First-principles data

With LDA, we obtain for a neutral molybdenum antisite on the selenium site (Mo_Se) (site 2 of 3) in MoNbSe3Te (No. 156) (biaxial ε∥ = +0.8%, (0001) plane in the ordered lattice's basis, cell size 24 atoms, μi at pure-element values) (remark: doubtful: it includes the strain energy of another functional's geometry) a formation enthalpy of 3.96 eV.

With r2SCAN, we obtain for a neutral tellurium vacancy defect (v_Te) in Cd4Mg2S5Te (No. 156) (supercell size: 48 atoms, reference: pure elements) (remark: doubtful: it includes the strain energy of another functional's geometry) a formation enthalpy of 3.31 eV.

Calculations on a neutral C interstitial in Ti2InC (P63/mmc) (32-atom cell, from the pure elements) with PBEsol yield a formation enthalpy of 2.69 eV.

With PBE, we obtain for a neutral aluminum vacancy defect (v_Al) in AlLaSi (No. 109) (supercell size: 30 atoms, reference: pure elements) a formation enthalpy of 1.20 eV.